Simulation summary

Calculations on one impact of a neutral 25 eV Ar atom on Si(100)-(2×1), with one Cl on each dimer atom, after 6.8 exchanges per nm² of Cl for F (incident along the normal, aimed at a point 0.1 Å from the highest Si atom, on a line that passes 0.59 Å from F 1.5 Å above the top and 0.10 Å from Si at the top, slab at 0 K, depths below the host's highest atom, negative above it) with r2SCAN molecular dynamics (remark: one trajectory, not a mean) yield a distance from the projectile to its nearest atom (at 1.2 fs) of 3.23 Å, a distance from the projectile to its nearest atom (at 7.1 fs) of 2.59 Å, a distance from the projectile to its nearest atom (at 13 fs) of 1.99 Å, a distance from the projectile to its nearest atom (at 20.4 fs) of 1.58 Å, a distance from the projectile to its nearest atom (at 30.5 fs) of 2.30 Å and a distance from the projectile to its nearest atom (at 43.4 fs) of 2.29 Å. Calculations on one impact of a neutral 25 eV Ar atom on H-saturated 4H-SiC(0001) in which each topmost Si carries one H (normal incidence, aimed 0.1 Å from the highest Si atom, on a line passing 0.10 Å from an H 1.5 Å above the top and 0.10 Å from an Si at the top, slab at 0 K, depths below the host's highest atom, negative above it) with r2SCAN molecular dynamics (remark: one trajectory, not a mean) yield a distance from the projectile to its nearest atom (at 1.2 fs) of 2.97 Å, a distance from the projectile to its nearest atom (at 7.1 fs) of 2.34 Å, a distance from the projectile to its nearest atom (at 13 fs) of 1.78 Å, a distance from the projectile to its nearest atom (at 19 fs) of 1.37 Å, a distance from the projectile to its nearest atom (at 22.4 fs) of 1.28 Å and a distance from the projectile to its nearest atom (at 26.5 fs) of 1.89 Å. Calculations on one impact of a neutral 15 eV Ar atom on a-SiO₂ surface with 4.1 Si-CH₃ moieties per nm² (normal incidence, trajectory passing 0.98 Å from a H atom 1.2 Å above the top and 1.54 Å from a H atom 1.4 Å above the top, slab at 0 K, depth measured down from the host's highest atom, negative above it) with r2SCAN molecular dynamics (remark: one trajectory, not a mean; a learned potential made the glass) yield a distance from the projectile to its nearest atom (at 49.3 fs) of 2.12 Å, a distance from the projectile to its nearest atom (at 70.7 fs) of 2.09 Å, a distance from the projectile to its nearest atom (at 167.8 fs) of 2.39 Å, a distance from the projectile to its nearest atom (at 251.4 fs) of 2.40 Å, a distance from the projectile to its nearest atom (at 341.1 fs) of 2.55 Å and a distance from the projectile to its nearest atom (at 503.1 fs) of 2.43 Å. With r2SCAN molecular dynamics, we obtain for one impact of a neutral 15 eV Ar atom on initially bare Cu(111), after adding 9.1 Cl per nm² (incident along the normal, on a line that passes 0.84 Å from Cl 1.6 Å above the top and 0.17 Å from Cu 0.4 Å below the top, slab at 0 K, depths below the host's highest atom, negative above it) (remark: one trajectory, not a mean) a distance from the projectile to its nearest atom (at 1.3 fs) of 3.69 Å, a distance from the projectile to its nearest atom (at 8.9 fs) of 3.06 Å, a distance from the projectile to its nearest atom (at 16.6 fs) of 2.45 Å, a distance from the projectile to its nearest atom (at 24.9 fs) of 1.95 Å, a distance from the projectile to its nearest atom (at 31.1 fs) of 1.86 Å and a distance from the projectile to its nearest atom (at 38.7 fs) of 2.14 Å.